[r2SCAN+D3(BJ)+SOC] TaPt4 [C2/m]: density of states within about 0.4 eV of the Fermi level = 0.882 states/eV per atom